MACE-MPA-0 (machine-learned potential) run on NbSiC2 (No. 156) finished: elastic stiffness coefficient c11 = 240.7 GPa, elastic stiffness coefficient c12 = 113.2 GPa, elastic stiffness coefficient c13 = 104.8 GPa, elastic stiffness coefficient c33 = 245.7 GPa, elastic stiffness coefficient c44 = -45.72 GPa
PET-MAD-S 1.6 (machine-learned potential) run on ScPb2PSe6 (Fm-3m) (remark: without LO-TO splitting) finished: highest-frequency Γ mode without LO–TO splitting = 251 cm-1
PBE run on Bi4O3Se3, 2D sheet finished: mean nearest-neighbor separation = 2.514 Å, thickness t measured between outermost atomic centres = 6.699 Å, cell length a = 3.873 Å, b-axis lattice constant = 6.860 Å, average distance from the O site to its first coordination shell = 2.531 Å
PBEsol run on InGaAs2 (No. 39), -1.5% uniaxial strain along [001] finished: cell volume per atom = 25.3 Å³/atom